Simulation summary

## Mo₄Ti₃ (110) surface in C2/m, slab thickness = 12.7 Å
DFT (PBE) results
⟨d_NN⟩: 2.588 Å
vertical distance between the film's topmost and bottommost nuclei: 11.78 Å
minimum interatomic distance: 2.499 Å